crystal & space group & system & method & remark & result \\
\hline
wurtzite aluminium nitride & P6₃mc & chromium replacing aluminum (Cr_Al), net spin moment: 4 μB for charge -1, 5 μB for charge -2 & DD-r2SCAN + one-dimensional multiphonon theory with HSE06 coupling & such values missed their lab check badly, and real capture can be far faster & direct multiphonon capture cross-section at 300 K (electron capture at charge -1) 5.8e-18 cm² \\
InGaZnO₄ (indium gallium zinc oxide) & P2/m & zinc-tin pair (Zn_Ga–Sn_In), ordered cation arrangement, at the In site with 6 O nearest neighbours, mean distance 2.19 Å, net magnetization 1 μB in charge state +1 and 0 μB in charge state 0 & HISS + one-dimensional multiphonon theory with HSE06 coupling & such values missed their lab check badly, and real capture can be far faster & direct multiphonon capture cross-section at 300 K (hole capture at charge 0) 4.9e-16 cm² \\
bixbyite diindium trioxide & Ia3̄ & oxygen–indium divacancy (Va_O–Va_In), In site, CN = 6 (O), d_avg = 2.19 Å, M = 2 μB (q = +3), 1 μB (q = +2) & HSE06 + one-dimensional multiphonon theory & the same atoms are lower as another defect; from an extrapolated curve; other routes probably dominate; such values missed their lab check badly, and real capture can be far faster & direct multiphonon capture cross-section at 300 K (electron capture at charge +3) 2.4e-18 cm²; direct multiphonon capture cross-section at 150 K (electron capture at charge +3) 3.2e-19 cm²; direct multiphonon capture cross-section at 450 K (electron capture at charge +3) 1.2e-17 cm²; direct multiphonon capture coefficient at 300 K (electron capture at charge +3) 5.9e-11 cm³/s; activation energy of the capture cross-section near 300 K (electron capture at charge +3) 0.10 eV \\
wurtzite zinc monoxide & - & lead replacing zinc (Pb_Zn), net spin moment: 1 μB for charge +1, 0 μB for charge 0 & DD-r2SCAN + one-dimensional multiphonon theory with HSE06 coupling & such values missed their lab check badly, and real capture can be far faster & direct multiphonon capture cross-section at 300 K (electron capture at charge +1) 2.5e-14 cm² \\
4H-carborundum & P6₃mc & vacancy-phosphorus pair (Va_Si–P_Si), one Si(h) and one Si(k) site, total magnetic moment 3 μB in charge state 0 and 2 μB in charge state -1, metastable configuration for charge 0 & DD-r2SCAN + one-dimensional multiphonon theory with HSE06 coupling & other routes probably dominate; such values missed their lab check badly, and real capture can be far faster & direct multiphonon capture cross-section at 300 K (hole capture at charge -1) 1.6e-22 cm² \\
rutile TiO2 & P42/mnm & Co on Ti's site, net spin 2 μB at charge +1 and 1 μB at charge 0 & HISS + one-dimensional multiphonon theory with HSE06 coupling & one charge is never the lowest (negative U); the same atoms are lower as another defect; a lower electronic state was found; a real capture probably passes through an excited state; depends on the cell's size; from an extrapolated curve; other routes probably dominate; such values missed their lab check badly, and real capture can be far faster & direct multiphonon capture cross-section at 300 K (electron capture at charge +1) 4.5e-23 cm² \\
wurtzite GaN & P63mc & Sc on Ga's site next to interstitial N, net spin 2 μB at charge +1 and 1 μB at charge 0 & r2SCAN + one-dimensional multiphonon theory with HSE06 coupling & from an extrapolated curve; such values missed their lab check badly, and real capture can be far faster & direct multiphonon capture cross-section at 300 K (hole capture at charge 0) 1.4e-14 cm² \\
bixbyite scandium sesquioxide & - & vacant scandium site (Va_Sc), Sc site, CN = 6 (O), d_avg = 2.12 Å, M = 1 μB (q = +2), 0 μB (q = +1) & DD-r2SCAN + one-dimensional multiphonon theory with HSE06 coupling & the same atoms are lower as another defect; the spin is unsure; may be a broken-symmetry spin state; such values missed their lab check badly, and real capture can be far faster & direct multiphonon capture cross-section at 300 K (hole capture at charge +1) 1.7e-17 cm² \\
monoclinic hafnium(IV) oxide & - & vacancy-carbon pair (Va_O–C_O), O sites: CN = 4 to Hf, d_avg = 2.20 Å, and CN = 4 to Hf, d_avg = 2.20 Å, M = 1 μB (q = -1), 0 μB (q = -2), metastable at q = -1 & r2SCAN + one-dimensional multiphonon theory with HSE06 coupling & such values missed their lab check badly, and real capture can be far faster & direct multiphonon capture cross-section at 300 K (electron capture at charge -1) 1.1e-16 cm² \\
zinc-blende gallium monoarsenide & - & chlorine replacing arsenic (Cl_As), net spin moment: 0 μB for charge +2, 1 μB for charge +1 & HISS + one-dimensional multiphonon theory with HSE06 coupling & one charge is never the lowest (negative U); near or past the s-wave limit, so it only shows fast capture; such values missed their lab check badly, and real capture can be far faster & direct multiphonon capture cross-section at 300 K (electron capture at charge +2) 1.2e-12 cm² \\
argutite (germanium(IV) oxide) & - & zinc replacing germanium (Zn_Ge), net spin moment: 1 μB for charge -1, 0 μB for charge -2 & r2SCAN + one-dimensional multiphonon theory with HSE06 coupling & from an extrapolated curve; other routes probably dominate; such values missed their lab check badly, and real capture can be far faster & direct multiphonon capture cross-section at 300 K (hole capture at charge -2) 7.4e-22 cm² \\
zircon (ZrSiO₄) & - & vacant silicon site (Va_Si), net spin moment: 0 μB for charge -2, 1 μB for charge -3, metastable defect configuration for charge -2 & DD-r2SCAN + one-dimensional multiphonon theory with HSE06 coupling & one charge is never the lowest (negative U); a lower electronic state was found; one vibration describes it poorly; near or past the s-wave limit, so it only shows fast capture; such values missed their lab check badly, and real capture can be far faster & direct multiphonon capture cross-section at 300 K (hole capture at charge -3) 2.6e-12 cm² \\
β-gallium sesquioxide & C2/m & vacancy-nitrogen pair (Va_O–N_O), O sites: CN = 3 to Ga, d_avg = 1.91 Å, and CN = 4 to Ga, d_avg = 2.01 Å, M = 0 μB (q = +1), 1 μB (q = 0), metastable at q = +1 & DD-r2SCAN + one-dimensional multiphonon theory with HSE06 coupling & one charge is never the lowest (negative U); one vibration describes it poorly; from an extrapolated curve; other routes probably dominate; such values missed their lab check badly, and real capture can be far faster & direct multiphonon capture cross-section at 300 K (electron capture at charge +1) 7.2e-15 cm² \\
diamond cubic elemental silicon & - & nitrogen-carbon pair (N_Si–C_Si), net spin moment: 1 μB for charge 0, 0 μB for charge -1 & HISS + one-dimensional multiphonon theory with HSE06 coupling & from an extrapolated curve; other routes probably dominate; such values missed their lab check badly, and real capture can be far faster & direct multiphonon capture cross-section at 300 K (hole capture at charge -1) 1.1e-19 cm² \\
zinc-blende indium monophosphide & - & sodium replacing indium (Na_In), net spin moment: 1 μB for charge -1, 0 μB for charge -2 & HISS + one-dimensional multiphonon theory with HSE06 coupling & from an extrapolated curve; near or past the s-wave limit, so it only shows fast capture; such values missed their lab check badly, and real capture can be far faster & direct multiphonon capture cross-section at 300 K (hole capture at charge -2) 3.6e-14 cm² \\
periclase (magnesium monoxide) & - & zirconium replacing magnesium (Zr_Mg), net spin moment: 1 μB for charge +1, 2 μB for charge 0 & DD-r2SCAN + one-dimensional multiphonon theory with HSE06 coupling & the carrier changes its orbital on the way; from an extrapolated curve; other routes probably dominate; such values missed their lab check badly, and real capture can be far faster & direct multiphonon capture cross-section at 300 K (electron capture at charge +1) 1.2e-18 cm² \\